Within LAK on r²SCAN geometries, a Ga atom (with a share of the trapped electrons; neighbours O at 1.90, 1.90 and 1.94 Å; nearest metal Ga at 2.65 Å; 1.55 Å from the defect) at an O vacancy (charge 0; the missing O was bonded to 3 Ga; nearest metals Ga at 1.5 Å, Ga at 1.6 Å, Ga at 2.1 Å, Ga at 3.3 Å and Ga at 3.4 Å) in amorphous In-Ga oxide (In:Ga = 1:5) (remark: such values missed their lab check; a learned potential made the glass; the sign means little, as η is near 1) is found to have a quadrupole coupling C_Q of ⁷¹Ga of -18.9 MHz and a field-gradient asymmetry η of 0.90.
Within HSE06 on r²SCAN geometries, a Ga atom (bonded to 4 O; to 5 O without the defect; 3.93 Å from the defect) at an O vacancy holding one H (charge -1; as H on metal; the missing O was bonded to 3 Ga; nearest metals Ga at 2.0 Å, Ga at 2.0 Å, Ga at 2.6 Å, In at 3.2 Å and Ga at 3.3 Å) in amorphous indium gallium oxide with an atomic In:Ga ratio of 1:2 (remark: such values missed their lab check; a learned potential made the glass; metals trap two of the electrons, and in HSE06 such forms are almost never as stable as charge +1) is found to have a quadrupole coupling C_Q of ⁷¹Ga of -19.3 MHz.